Compound; Space group; Theory; Density of states within about 0.4 eV of the Fermi level [states/eV per atom]
dititanium carbide; I41/amd; MS1; 0.494